Computed values

Formula; Symmetry; Method; Result
V6CrSi; #200; r2SCAN meta-GGA; "density 6.20 g/cm³; energy above competing phases 24 meV/atom; cohesive energy 4.76 eV/atom; states at Fermi level 0.53 per eV per atom"
silver orthovanadate (Ag3VO4); #121; r2SCAN meta-GGA; "density 6.00 g/cm³; energy above competing phases 37 meV/atom; cohesive energy 4.29 eV/atom"
CaHf(BO3)2; R-3; r2SCAN meta-GGA; "density 4.97 g/cm³; energy above competing phases -2 meV/atom; cohesive energy 6.98 eV/atom"
Co6Ga19; #12; r2SCAN meta-GGA; "density 7.73 g/cm³; energy above competing phases 65 meV/atom; cohesive energy 3.41 eV/atom; states at Fermi level 0.26 per eV per atom"
CuAl7; Fm-3m; r2SCAN meta-GGA; "density 3.43 g/cm³; energy above competing phases 67 meV/atom; cohesive energy 3.64 eV/atom; states at Fermi level 0.32 per eV per atom"
Pt4Si; P4/nmm; r2SCAN meta-GGA; "density 17.45 g/cm³; energy above competing phases 4 meV/atom; cohesive energy 5.94 eV/atom; states at Fermi level 0.45 per eV per atom"
orthorhombic perovskite cadmium hafnate; -; r2SCAN meta-GGA; "density 9.06 g/cm³; energy above competing phases 20 meV/atom; cohesive energy 5.97 eV/atom"
NbCo2Al4; #166; r2SCAN meta-GGA; "density 5.37 g/cm³; energy above competing phases 177 meV/atom; cohesive energy 4.65 eV/atom; states at Fermi level 0.33 per eV per atom"